At the DFT-HSE06 level, orthorhombic AlFe9Si6 (space group Amm2, No. 38) (near configuration) shows an average DOS within approximately ±0.4 eV of the Fermi level of 0.224 states/eV per atom, a spin polarisation near the Fermi level of -26.33 % and a largest atomic spin magnetic moment of 2.710 μ_B.
At the DFT-HSE06 level, a neutral native O interstitial in orthorhombic NaBaNb2O6 (space group Cmmm, No. 65) (supercell of 30 atoms) shows an average DOS within approximately ±0.4 eV of the Fermi level of 0.101 states/eV per atom.
According to GAM, Au substituting for Pd (site 3 of 3) in YPd6Cu6 (space group C2/m) (1 in 12) has an average DOS within approximately ±0.4 eV of the Fermi level of 0.321 states/eV per atom.
At the DFT-HSE06 level, rhombohedral La8P3NS3 (space group R-3m, No. 166) shows an average DOS within approximately ±0.4 eV of the Fermi level of 0.442 states/eV per atom.
According to DFT-r2SCAN, a neutral C-site vacancy (next to 6 V) in trigonal VNbCSn (space group P-3m1, No. 164) (supercell of 32 atoms) has an average DOS within approximately ±0.4 eV of the Fermi level of 0.541 states/eV per atom.
According to optB86b-vdW, tetragonal Zr5Ag (space group P4/mmm, No. 123) has an average DOS within approximately ±0.4 eV of the Fermi level of 1.117 states/eV per atom.
According to r²SCAN+SOC, orthorhombic BaSi6 (space group Cmcm, No. 63) has an average DOS within approximately ±0.4 eV of the Fermi level of 0.307 states/eV per atom.
At the DFT-PBEsol level, substitutional Sn on the Pd site in CsCl-type PdAl (12.5% Sn doping) shows an average DOS within approximately ±0.4 eV of the Fermi level of 0.241 states/eV per atom.
At the optB88-vdW level, TaB2 (space group P-3m1) shows an average DOS within approximately ±0.4 eV of the Fermi level of 0.341 states/eV per atom.
At the DFT-PBEsol level, substitutional Sn on the Ge site in cubic Y4Ir7Ge6 (space group Im-3m, No. 229) (16.7% Sn doping) shows an average DOS within approximately ±0.4 eV of the Fermi level of 0.370 states/eV per atom.
At the DFT-r2SCAN level, orthorhombic Hf2Ga2Al (space group Fdd2, No. 43) shows an average DOS within approximately ±0.4 eV of the Fermi level of 0.452 states/eV per atom.
At the DFT-PBEsol level, substitutional As on the Ti site in alpha-TiAu (sublattice concentration 1/16) shows an average DOS within approximately ±0.4 eV of the Fermi level of 0.585 states/eV per atom.
At the r²SCAN+SOC level, a neutral N-site vacancy (site 1 of 4) in rhombohedral Ti4NbCN4 (space group R3m, No. 160) (supercell of 40 atoms) shows an average DOS within approximately ±0.4 eV of the Fermi level of 0.369 states/eV per atom.
According to DFT-PBEsol, a neutral Sn-on-Si antisite (site 2 of 4) in orthorhombic Si2GeSn (space group Pmm2, No. 25) (supercell of 32 atoms) has an average DOS within approximately ±0.4 eV of the Fermi level of 0.133 states/eV per atom.
At the DFT (LDA) level, neutral interstitial H in orthorhombic Mg3GaSn4 (space group Pmmm, No. 47) (supercell of 32 atoms) shows an average DOS within approximately ±0.4 eV of the Fermi level of 0.412 states/eV per atom.
According to DFT-PBEsol, a neutral Rh vacancy in Hf3Rh2NiInAl2 (space group Cm) (27-atom cell) has an average DOS within approximately ±0.4 eV of the Fermi level of 0.535 states/eV per atom.
According to EV93, a neutral Cu-site vacancy in trigonal CoCuSnBi (space group P3m1, No. 156) (supercell of 36 atoms) has an average DOS within approximately ±0.4 eV of the Fermi level of 0.668 states/eV per atom.
At the vdW-DF-C09 level, a neutral Ca-on-Rh antisite in rhombohedral Ca2Rh3P (space group R-3m, No. 166) (supercell of 24 atoms) shows an average DOS within approximately ±0.4 eV of the Fermi level of 0.489 states/eV per atom.
According to DFT-PBEsol, a substitutional vanadium dopant in cubic Ni (space group Fm-3m, No. 225) (sublattice concentration 1/27) (remark: doubtful) has an average DOS within approximately ±0.4 eV of the Fermi level of 1.448 states/eV per atom and a cell spin magnetic moment of 12.62 μ_B.
At the DFT-PBEsol level, tetragonal Ta2W9Mo (space group I4/mmm, No. 139) shows an average DOS within approximately ±0.4 eV of the Fermi level of 0.416 states/eV per atom.
At the r²SCAN+rVV10 level, Ru3CoAgAl5 (space group Cm) shows an average DOS within approximately ±0.4 eV of the Fermi level of 0.361 states/eV per atom, a spin polarisation near the Fermi level of -20.08 % and a largest atomic spin magnetic moment of 2.066 μ_B.
According to DFT-r2SCAN, tetragonal LaPt6Sb (space group P4/mmm, No. 123) has an average DOS within approximately ±0.4 eV of the Fermi level of 0.416 states/eV per atom.
According to r²SCAN+SOC, Zr3IrN (space group Cmcm) has an average DOS within approximately ±0.4 eV of the Fermi level of 0.538 states/eV per atom.
According to DFT-PBEsol, a neutral Hg-site vacancy in orthorhombic Ag2HgGeS2Te2 (space group Fmm2, No. 42) (supercell of 32 atoms) has an average DOS within approximately ±0.4 eV of the Fermi level of 0.290 states/eV per atom.
At the r²SCAN+SOC level, tetragonal RuCu3Zn4 (space group P4/mmm, No. 123) shows an average DOS within approximately ±0.4 eV of the Fermi level of 0.348 states/eV per atom.
At the DFT-PBEsol level, a neutral In-site vacancy (next to 2 Co and 8 In) in trigonal CoIn8 (space group P31m, No. 157) (supercell of 27 atoms) shows an average DOS within approximately ±0.4 eV of the Fermi level of 0.567 states/eV per atom.
At the HSE06+D3(BJ) level, monoclinic NbPtS3Te (space group Pm, No. 6) shows an average DOS within approximately ±0.4 eV of the Fermi level of 0.248 states/eV per atom.
According to DFT-PBEsol, a neutral In-on-Y antisite in trigonal Y3PdIn5 (space group P31m, No. 157) (supercell of 27 atoms) has an average DOS within approximately ±0.4 eV of the Fermi level of 0.382 states/eV per atom.
According to vdW-DF3-opt1, tetragonal LaScHfPt2 (space group I-4m2, No. 119) has an average DOS within approximately ±0.4 eV of the Fermi level of 0.823 states/eV per atom.
At the r²SCAN+SOC level, rhombohedral Hf4Ti3C3N4 (space group R3m, No. 160) shows an average DOS within approximately ±0.4 eV of the Fermi level of 0.301 states/eV per atom.
At the r²SCAN+SOC level, a neutral W-site vacancy in hexagonal HfWRuC (space group P-6m2, No. 187) (supercell of 32 atoms) shows an average DOS within approximately ±0.4 eV of the Fermi level of 0.547 states/eV per atom.
According to DFT-r2SCAN, substitutional Ga on the In site (site 2 of 2) in tetragonal Sc12ZrIn3 (space group P4/mmm, No. 123) (sublattice concentration 1/6) has an average DOS within approximately ±0.4 eV of the Fermi level of 1.324 states/eV per atom.